Calculations on RbSrMgIn (space group F-43m, #216) with vdW-DF-cx (remark: doubtful: it includes the strain energy of another functional's geometry) yield a ΔHf of -0.04 eV per atom.
With HSE06, we obtain for Hg4SeTe3 (space group I-42m, #121) a ΔHf of -0.28 eV per atom.
With r2SCAN, we obtain for SiGe3O8 (space group P2/m, #10) a ΔHf of -2.06 eV per atom.
With PET-OMat-S (machine-learned potential), we obtain for ScPdCu3Ni (space group R3m, #160) a ΔHf of -0.37 eV per atom.
Calculations on Pt4Zn3Al (space group I4/mmm, #139) with SevenNet-l3i5 (machine-learned potential) yield a ΔHf of -0.70 eV per atom.
With r²SCAN+SOC, we obtain for Zr4PdPtSi4 (space group C2/m, #12) a ΔHf of -1.04 eV per atom.
With PBEsol, we obtain for CuInSn (space group P6_3mc, #186) a ΔHf of 0.04 eV per atom.
With r2SCAN, we obtain for LaIrAl6 (space group P4/mmm, #123) a ΔHf of -0.61 eV per atom.